Simulation summary

According to optB88-vdW//rev-vdW-DF2, the surface step Al(N(CH₃)₂)(Cp)* → Al(Cp)* + N(CH₃)₂* on the Al-terminated Ni₂Al₃(10-11) surface (remark: this method puts whole depositions too far uphill) has a reaction energy with each species adsorbed separately of 0.07 eV.
At the rev-vdW-DF2 level, adsorbed atomic O on Si-terminated CoSi₂(111) precovered with 9.9 × 10¹⁴ N atoms/cm² (simulation cell of 1.12 nm² in the surface plane) (remark: this method missed its lab check on clean surfaces; the surface itself rearranges; an adsorbed state may be short-lived; may include a further rebuilding of the surface) shows an energy of formation from H₂O(g) and H₂(g) of -1.16 eV and an E_ads − E_ads(clean surface), positive if weaker of -1.04 eV.
At the HSE06 level, vacancy-assisted diffusion of substitutional F on O sites in rhombohedral LAO (R-3c, No. 167) (path: the lowest for long-range travel, charge +3) (remark: the pair may not be bound; an unconfirmed saddle; not checked against measurements) shows an Em of 0.69 eV.
At the ωB97M-V/SMD//B3LYP-D4 level, the aqueous cleavage of the Si-Si bond of SiF3-Si(SiH3)(GeH3)2 (a cluster model of SiGe) by HF (3 further explicit waters, etchant at 1 mol/L, associative path) (remark: this method missed its lab check; the change with temperature is unreliable; B3LYP-D4 and ωB97M-V disagree, so the saddle may be misplaced; a lower path may exist) shows a maximum Gibbs energy rise from the reactants or any minimum to a later transition state at 80 °C of 92.8 kJ mol⁻¹ and a log10 of the reaction rate per bond in 1/s from the Eyring equation at 80 °C with 1 M etchant of -0.9.
According to HSE06, the complex formed by substitutional Nb on the Hf site and substitutional Zr on the Hf site in m-hafnia (charge 0, spin 1/2, about C1 symmetry, nucleus: O with 1 Nb at 2.04 Å, 1 Zr at 2.04 Å and 1 Hf at 2.14 Å, 2.04 Å from the atom with the most spin) (remark: the sign means little, as η is near 1) has a ¹⁷O CQ of -1.39 MHz and a quadrupole asymmetry parameter of 0.95.
According to r2SCAN with HSE06 band edges, interstitial Ta in Al₈SbAs₇ (F-43m, No. 216) (atomically ordered alloy) (remark: a lower state may be missing; spin-orbit coupling matters here, and is left out; less sure for a partly filled d or f shell) has a trap level Et − Ev (+2/+1) of 0.90 eV, a trap depth Ec − Et (+2/+1) of 0.76 eV, a trap level Et − Ev (+1/0) of 1.37 eV and a trap depth Ec − Et (+1/0) of 0.28 eV.
At the HISS level, interstitial H near the interface of ZrO2/SiO2 on Si(001) (2.4 Å into the amorphous ZrO2 from interface 2, the first interface of SiO2 with ZrO2, bonded to 1 O at charge +1, bonded to 2 Zr at charge -1) (remark: one site in one model; a metastable level in HSE06; the H stays a proton, with its electrons on the stack's own atoms; the same calculation in HSE06 missed its lab check) shows an ε(0/-1) − E_VBM, Si of 0.33 eV.
At the RPBE level, Al5 cluster adsorbed on clean RuO₂(110) (lowest-energy structure found, unreacted with the surface) (remark: the same calculation in r2SCAN+rVV10 missed its lab check; a larger cell may hold a lower, longer shape; rests on an intact structure that is metastable against reacting with the surface; the slab's magnetism may be an artefact; the flat form isn't level) shows an island binding energy per atom with respect to well-separated adatoms (> 0 if bound) of 0.14 eV, a detachment energy of one atom to an isolated adatom of 0.44 eV, an E/atom above the bulk metal of -0.89 eV, an Eb/n relative to isolated gas-phase atoms (positive = bound) of 4.05 eV and an E_3 + E_2 − EN (adsorbed clusters, N the total number of atoms) of -0.05 eV.
At the r2SCAN on r2SCAN+rVV10 geometries level, Zr-for-Al substitution at the (21-30) 180° domain wall of wurtzite-structure AlN (kinked IDB*, kink spacing 2½ cells, migrating by kink motion, charge state +1, one defect per 123 Å² of wall) (remark: not checked against measurements; uncorrected for its images' field, which can attract the wall) shows a defect–domain-wall binding energy (positive = attractive) of 0.057 eV and an absolute domain-to-domain energy difference of the defect of 0.000 eV.
At the harmonic transition-state theory on RPBE//rev-vdW-DF2 level, formation of cyclo[CCCHCHCHCH]* and H* from cyclo[CCHCHCHCHCH]* on the Ti₅Si₃(0001) facet with Si/Ti termination (remark: the program warned about an electronic state) shows a lg(k_fwd/s⁻¹) at 200 °C of 7.0, a lg(k_fwd/s⁻¹) at 300 °C of 8.1, a lg(k_fwd/s⁻¹) at 400 °C of 8.9 and a log10 of the reverse rate constant in s⁻¹ at 300 °C, per site at unit coverages of -8.2.
At the LAK on r2SCAN geometries level, a Ga atom (bonded to 5 O at 1.86 to 2.06 Å) in a-In–Ga–Zn–O with cation ratio In:Ga:Zn = 2:3:1 (quenched structure 7, no defects) (remark: such values missed their lab check; a learned potential made the glass) shows a C_Q(⁷¹Ga) of -10.2 MHz.
According to PBEsol on HSE06 geometries, an O vacancy (charge 0; 2.9 Å into the amorphous HfO2 from the SiO2/HfO2 interface nearest the channel's upper face; nearest its centre are Hf at 2.1 Å, Hf at 2.1 Å and Hf at 2.2 Å) in a stack of HfO2/SiO2 on Si(110) (remark: atoms' shifts narrowly missed their lab check; one small model of the interface) has a defect-induced initial-state Hf 4f binding-energy shift for one atom 2.1 Å from the defect center (lower-valued of 2 site types at that distance) of -0.22 eV, a defect-induced initial-state Hf 4f binding-energy shift for one atom 2.1 Å from the defect center (higher-valued of 2 site types at that distance) of -0.07 eV, a defect-induced initial-state Hf 4f core-level shift for one atom 2.2 Å from the defect center of -0.24 eV, a defect-induced initial-state O 1s core-level shift for one atom 2.4 Å from the defect center of 0.06 eV, a defect-induced initial-state Hf 4f core-level shift for one atom 2.5 Å from the defect center of -0.20 eV and a defect-induced initial-state O 1s binding-energy shift for one atom 2.6 Å from the defect center (lower-valued of 2 site types at that distance) of -0.02 eV.
According to HSE06 on r2SCAN geometries, a Zn atom (neighbours O at 1.93, 2.00 and 2.05 Å; H at 1.66 Å; nearest metal Zn at 2.92 Å; 1.66 Å from the defect) at an O vacancy holding two H (charge 0; as two H on metals; the missing O was bonded to 4 Zn; nearest metals Zn at 1.8 Å, Zn at 2.1 Å, Zn at 2.4 Å, Zn at 2.8 Å and Ga at 3.4 Å) in amorphous In-Ga-Zn oxide (In:Ga:Zn = 1:3:6) (remark: such values missed their lab check; a learned potential made the glass) has a QCC C_Q for Zn-67 of -14.2 MHz and a η (EFG) of 0.43.
At the HSE06 level, O vacancy in amorphous In–Ge–O with a cation ratio In:Ge of 5:1 (3 In in the first coordination shell of the O site, averaged over 4 sites) (remark: a learned potential made the glass; not checked against measurements; the RPA puts such levels lower in energy; some of its traps are shallow in r2SCAN, and may ionise in a larger cell; leaves out sites that trap nothing; at some sites another trap is over 1 eV lower) shows a trap depth Ec − Et (+2/0) of -0.44 eV and an EC − ε(+2/0) after any downhill hop in each charge state of -0.74 eV.
At the DD-r2SCAN level, substitutional Tc on the Zr site in monoclinic zirconium dioxide (P2₁/c, No. 14) (net magnetization 2 μB (q = -1), 1 μB (q = -2)) (remark: the spin is unsure) shows a mass-weighted structural difference ΔQ = (Σ mi ΔR_i²)^½ between charge states -1 and -2 of 1.49 amu^½ Å and a largest atomic displacement between the -1 and -2 charge states of 0.12 angstrom.
At the transition-state theory on r2SCAN+rVV10 level, the reaction As-Se + H2 → As-H + H-Se of one molecule with one As-Se bond in glassy As₂Se₃ (at one 2.46 Å bond picked as typical, with the attacked As bonded to 3 Se, and the leaving Se to 1 Se and 1 As at an angle of 108° to the bond) (remark: not checked against measurements; a learned potential made the glass; other bonds change too; may be several orders of magnitude too high; no tunnelling or back reaction) shows a log10 of the first-order rate constant in s⁻¹ at 25 °C for a molecule adjacent to the bond of -9.1 and a reaction rate per bond at 25 °C in equilibrium with a gas reservoir at 1 bar (log10 of the value in s⁻¹) of -25.0.
At the rev-vdW-DF2 level, adsorbed cyclo-CH₂CH₂CH₂CH₂CH₂CH₂ on the (100) surface of rhodium shows an internal C-C bond length of the adsorbate of 1.53 angstrom.
According to LAK on r2SCAN geometries, an O atom (bonded to 2 In and 1 Ga; 2.26 Å from the defect) at an O vacancy holding two H (charge +2; as one H on metal and a hydroxyl; the missing O was bonded to 1 In, 2 Ga and 1 Zn; nearest metals Ga at 1.7 Å, Zn at 2.0 Å, In at 2.2 Å, Ga at 2.9 Å and In at 3.8 Å) in a-In–Ga–Zn–O with cation ratio In:Ga:Zn = 2:1:1 (remark: such values missed their lab check; a learned potential made the glass; the sign means little, as η is near 1) has a ¹⁷O quadrupolar coupling constant C_Q of -3.78 MHz.
At the binary-encounter-Bethe (BEB) theory on Hartree-Fock orbitals with an ωB97M-V threshold level, gaseous CrOCl2 (name: dichlorooxochromium) (remark: not checked against measurements; its ionization threshold is unsure) shows a total cross section for ionization by electron impact at 12 eV of 0.0515 Å² and a total cross section for ionization by electron impact at 15 eV of 0.978 Å².
At the LAK on r2SCAN geometries level, an O atom (bonded to 4 In at 2.06 to 2.38 Å) in a-In–Ga–Zn–O with cation ratio In:Ga:Zn = 10:1:1 (quenched structure 6, no defects) (remark: such values missed their lab check; a learned potential made the glass) shows a ¹⁷O quadrupolar coupling constant C_Q of 2.97 MHz.
According to RPBE, a single Ta adatom at a B step (with a triangular microfacet) of Pd(111) (remark: the same calculation in r2SCAN+rVV10 missed its lab check on barriers; the adatom is metastable, as it's lower once it enters or rearranges the surface; the slab's magnetism may be an artefact) has a migration barrier along the step bottom, by hopping of 0.205 eV.
According to PBEsol on HSE06 geometries, substitutional Ni on the Ti site in rutile titanium dioxide (charge state +1, total spin 1/2, approximate point group C1) (remark: this charge is never the stable one; the ground state is unsure) has a spin population summed over all Ni atoms of 0.05 electrons, a spin population summed over all O atoms of 1.04 electrons and a spin population summed over all Ti atoms of -0.09 electrons.
According to HSE06, interstitial H near the interface of SiO2 on relaxed Si0.25Ge0.75(001) (d = 2.8 Å from interface 2 into a-SiO₂, bonding: 1 Ge (q = +1), 1 H (q = -1)) (remark: one site in one model; the defect moves or rebonds away from this site; this method missed its lab check) has a vertical charge transition level above the Si₀.₂₅Ge₀.₇₅ VBM (charge 0 → -1) of 0.77 eV, an E_relax after vertical transition (0 → -1) of 0.51 eV, a vertical charge transition level above the Si₀.₂₅Ge₀.₇₅ VBM (charge -1 → 0) of -0.19 eV, an E_relax after vertical transition (-1 → 0) of 0.45 eV and a mass-weighted atomic displacement on charge capture or emission, ΔQ (0/-1) of 4.4 amu^½ Å.
At the LAK with a full core hole on r2SCAN geometries level, the mean spectrum of 48 random O atoms in a-In–Ga–Zn–O with cation ratio In:Ga:Zn = 4:2:3 (free of defects, 1 eV spectral broadening, measured ZnO peak used as the energy calibration standard) (remark: such values missed their lab check; a learned potential made the glass) shows an onset energy of the oxygen K-edge NEXAFS spectrum at the 0.25 Mb level of 531.76 eV, an E_centroid (O K-edge XAS, 528–548 eV) of 538.50 eV and an O K-edge NEXAFS peak energy (sole peak) of 534.2 eV.